DFT results

Task: estimate the rev-vdW-DF2 result for *BH3 → *BH2 + *H on (CH3)3CN*-precovered Mo(110), 1.7 (CH3)3CN* nm⁻² (periodic surface cell of 1.75 square nanometres).
Answer: stretched B-H bond length in the TS geometry (bond breaking) 1.80 Å, ν‡ (magnitude of the imaginary frequency, fixed slab) 658 cm^-1, Bader charge on the adsorbate in the transition state (net) -0.90 e and ZPE correction to the forward barrier -0.10 eV